tetragonal perovskite BaTiO₃ | GW (G0W0@PBE) | calculated E_g (direct) 3.897 eV; vs expt.: smallest direct gap = 3.05 eV (298 K, optical absorption)
CaHfO2Se (space group Amm2), at 10 GPa | PBE0@PBE | calculated E_g (direct) 4.582 eV
CaH2GeO4 (space group I-42d), at 9 GPa | HSE06@PBE | calculated E_g (direct) 6.606 eV
Ge₂HfZrO₆ (space group R3m, no. 160) | GW (G0W0@PBE) | calculated E_g (direct) 4.852 eV
BaSrHf₂O₆ (space group P4/mmm, no. 123), +2% (001) biaxial strain | HSE06@PBE | calculated E_g (direct) 5.518 eV
Mg2SnSiN4 (space group I-4) | HSE06@PBE | calculated E_g (direct) 3.834 eV
In₄Se₃S (space group P3m1, no. 156) | GW (G0W0@PBE) | calculated E_g (direct) 1.134 eV
Sn₂S₃Se (space group P3m1, no. 156) | HSE06 | calculated E_g (direct) 1.785 eV
Mg₄ZrGeO₈ (space group C2/m, no. 12) | LAK | calculated E_g (direct) 3.636 eV
SnSb₂Te₄, two-dimensional crystal | HSE06 (remark: doubtful: the step to a band edge, which was taken from another method's bands, may not hold here) | calculated E_g (direct) 0.947 eV
YInGa₄N₆ (space group Cm, no. 8), +3.6% equibiaxial strain in (010), other strain components zero | HSE06@PBE | calculated E_g (direct) 2.009 eV
AgBS₂ (space group R3m, no. 160) | vdW-DF | calculated E_g (direct) 0.305 eV